Ir₃YB (Pm3̄m) was studied in r2SCAN, where its formation enthalpy equals -0.69 eV atom⁻¹.
Within r2SCAN+rVV10, SbBO₄ (I4̄) is found to have a calculated E_gap of 3.40 eV.
GaAg₂BSe₄ (I4̄) was studied in r2SCAN+rVV10, where its calculated E_gap equals 1.37 eV.
Within r2SCAN, In₇Pt₃ (Im3̄m) is found to have a crystallographic density Dx of 10.74 g/cm^3, an energy above the lowest-energy combination of other phases of 11 meV atom⁻¹, an E_coh per atom of 3.92 eV atom⁻¹ and a N(EF) of 0.19 per eV per atom.
As measured, ZnO (P63mc) has a shear modulus of 44.2 GPa (zincite, polycrystal, 298 K, 99% dense, ultrasonic interferometry) and a Young's modulus of 122 GPa (hexagonal, polycrystal, 293 K). Within r2SCAN, ZnO is found to have a shear modulus of elasticity of 42 GPa and a tensile modulus of 115 GPa.
Li₂GeTe₃ (Cmc2₁) was studied in HSE06, where its volume equals 30.6 Å³/atom.
Co₂Y₂Ca (P6̄m2) was studied in r2SCAN, where its formation enthalpy equals -0.09 eV atom⁻¹.
Experiment gives K0.5Na0.5NbO3 (alloy, perovskite, Amm2) a static permittivity of 500 (ceramic, 298 K, hot pressed). Within r2SCAN+rVV10, Nb₂NaKO₆ (R3) is found to have an ε(0) of 49.0.
LiY2Sn6 (Cmmm) was studied in r2SCAN, where its crystallographic density Dx equals 6.64 g/cm^3, its energy above the lowest-energy combination of other phases equals 43 meV atom⁻¹, its E_coh per atom equals 3.72 eV atom⁻¹ and its N(EF) equals 0.26 per eV per atom.
Within r2SCAN, RbTiF5 (P4/m) is found to have an ε(0) of 9.7.
Within r2SCAN+rVV10, SrAlSiH (P3m1) is found to have a formation enthalpy of -0.54 eV atom⁻¹.
Within r2SCAN, Tb2RuIn (Fm-3m) is found to have a crystallographic density Dx of 9.67 g/cm^3, an energy above the lowest-energy combination of other phases of 134 meV atom⁻¹ and a N(EF) of 0.52 per eV per atom.